β-WP₂ | TPSS (remark: doubtful: it includes the strain energy of another functional's geometry) | energy difference ΔE with respect to the C2/m phase -13.71 meV per atom